Within r2SCAN, Cu5HgTh in Pnma, No. 62 is found to have a density of 11.36 g/cm^3, an energy relative to competing phases of -21 meV atom⁻¹, a cohesive energy per atom of 3.87 eV/atom and a DOS(E_F) of 0.56 per eV per atom. Within r2SCAN, P6Ra3Si4 in P21/m, No. 11 is found to have a B_0 of 53 GPa. Within PBEsol+DMFT at 600 K with a fixed double counting, paramagnetic, B4FeGd in Pbam, No. 55 is found to have an E_g (DMFT, paramagnetic) of 0.0 eV, a mass enhancement m*/m from DFT+DMFT of 1.54, a linear specific-heat coefficient γ (DMFT, per f.u.) of 10.3 mJ/(mol K²), a largest instantaneous local magnetic moment along one axis from DMFT of 1.78 Bohr magnetons and a maximum single-axis long-lived local moment of the paramagnetic phase from DMFT of 0.53 Bohr magnetons. Within HSE06, As2Se5 in Fdd2, No. 43 is found to have a theoretical bandgap of 2.44 eV. Hf2N3Ti in P-3m1, No. 164 was studied in r2SCAN, where its magnetic moment per atom equals 0.00 μ_B/atom. Within r2SCAN, Cs2O in Fm-3m is found to have a theoretical bandgap of 2.05 eV. Experimentally, Cs2O (R-3m) has a band gap of 2.0 eV (approximate). Within G0W0 with the Bethe-Salpeter equation (from r²SCAN), brownmillerite In2O5Sr2 is found to have a theoretical optical energy gap from BSE on top of G0W0 of 2.68 eV, a lowest direct exciton energy (G0W0+BSE) of 2.68 eV and a theoretical exciton binding energy included in the optical gap of 0.23 eV. a (111)-oriented GaLa12Ni6 surface in Im-3, No. 204 (nonmagnetic calculation) was studied in r2SCAN, where its workfunction equals 2.87 eV. Within r2SCAN, CoF3Rb in P63/mmc, No. 194 is found to have a volume of 14.5 Å^3/atom. rhombohedral Sb2Te3 in R-3m was studied in r²SCAN+rVV10, where its ΔE_f equals -0.13 eV/atom. Experiment gives it a formation enthalpy of -56.5 kJ/mol (rhombohedral, 298 K). a (101)-oriented AsFeTa surface in Pnma, No. 62 was studied in r2SCAN, where its surface energy γ equals 1.83 J/m². Within r²SCAN+rVV10, AsLiMg in P4/nmm, No. 129 is found to have a volume of 19.8 Å^3/atom. Within HSE06, BaLa2S4 in I-42d, No. 122 is found to have a theoretical bandgap of 3.00 eV. The (11-23) surface of Zr2Ru5Si3 in R-3m was studied in r2SCAN, where its surface energy γ equals 2.29 J/m². Within r2SCAN, the (213) surface of Ni2MnGa in I4/mmm is found to have a surface energy γ of 1.92 J/m². Cd2O4Ti in Fd-3m, No. 227 was studied in the RPA on formation and cohesion (on r²SCAN's orbitals), where its cohesive energy in the random-phase approximation equals 4.41 eV/atom.